{"formula": "(010) ZnB6N6 surface", "sg": "Pmm2, #25", "xc": "DFT (r2SCAN)", "E_vac − EF [eV]": 3.75}
{"formula": "NiCuTe4", "sg": "P-3m1, #164", "case": "spin polarisation off", "xc": "r2SCAN+rVV10", "formation energy per atom [eV per atom]": -0.11}
{"formula": "BiTa7O19", "sg": "P-6c2", "xc": "hybrid DFT (HSE06)", "calculated bandgap energy [eV]": 4.45}
{"formula": "Li2CN2 (lithium carbodiimide)", "sg": "I4/mmm, #139", "xc": "DFT (r2SCAN)", "calculated bandgap energy [eV]": 4.06}
{"formula": "Ba9Hf7O21", "sg": "P4/mmm", "xc": "DFT (r2SCAN)", "density ρ [g/cm³]": 7.88, "cohesive energy per atom [eV per atom]": 6.71, "density of states at the Fermi level [per eV per atom]": 0.032}
{"formula": "Mo3HgTe3", "sg": "P63/m, #176", "xc": "BEEF-vdW", "formation energy per atom [eV per atom]": -0.17}
{"formula": "W4Si8N16F", "sg": "P63/mmc, #194", "xc": "DFT (r2SCAN)", "formation energy per atom [eV per atom]": -1.12}
{"formula": "MgCu2Te2", "sg": "R-3m, #166", "xc": "optB86b-vdW", "formation energy per atom [eV per atom]": -0.31}
{"formula": "LaRuSi3", "sg": "I4mm", "xc": "DFT (LDA)", "bulk elastic modulus [GPa]": 130}
{"formula": "CuBeO2", "sg": "P42/mmc", "xc": "r2SCAN+U", "formation energy per atom [eV per atom]": -1.90}
{"formula": "Cu3PSe2S2", "sg": "P-421m, #113", "xc": "hybrid DFT (HSE06)", "calculated bandgap energy [eV]": 1.46}
{"formula": "TlO4N", "sg": "Aem2, #39", "xc": "rev-vdW-DF2", "volume per atom [Å3/atom]": 14.5}
{"formula": "(331) InTaOs2 surface", "sg": "Fm-3m, #225", "xc": "DFT (r2SCAN)", "E_vac − EF [eV]": 4.12}
{"formula": "AgLi2I3", "sg": "Cmc21, #36", "xc": "r2SCAN+rVV10", "calculated bandgap energy [eV]": 3.00}
{"formula": "SnZnBrF3", "sg": "R3m, #160", "xc": "r2SCAN+rVV10", "volume per atom [Å3/atom]": 23.4}
{"formula": "NiGe", "sg": "Cmcm", "case": "(010) surface", "xc": "the study of adsorption in HSE06 (starting from r2SCAN's structures)", "H adsorption energy (HSE06) [eV]": 0.36, "S adsorption energy (HSE06) [eV]": -0.49, "hydrogen adsorption energy minus sulfur adsorption energy with the HSE06 hybrid functional [eV]": 0.85}
{"formula": "Sr5Ge3", "sg": "I4/mcm, #140", "xc": "DFT (r2SCAN)", "formation energy per atom [eV per atom]": -0.66}
{"formula": "TiB4O2N4", "sg": "P-1, #2", "xc": "DFT (r2SCAN)", "volume per atom [Å3/atom]": 10.4}
{"formula": "PtSiS", "sg": "Pbca, #61", "xc": "hybrid DFT (HSE06)", "calculated bandgap energy [eV]": 1.84}
{"formula": "RuK4Sb3F24", "sg": "Pmmm, #47", "xc": "DFT (r2SCAN)", "formation energy per atom [eV per atom]": -2.67}
{"formula": "NiPd2Pt2", "sg": "I4/mmm", "xc": "DFT (r2SCAN)", "bulk elastic modulus [GPa]": 219}
{"formula": "Zr3ScN4", "sg": "Pm-3m, #221", "xc": "DFT (r2SCAN)", "bulk elastic modulus [GPa]": 253}
{"formula": "YAl2", "sg": "Cmmm", "xc": "DFT (r2SCAN)", "shear modulus [GPa]": 48, "tensile modulus [GPa]": 118}
{"formula": "Zn2Ir2B", "sg": "Immm, #71", "xc": "DFT (r2SCAN)", "bulk elastic modulus [GPa]": 191}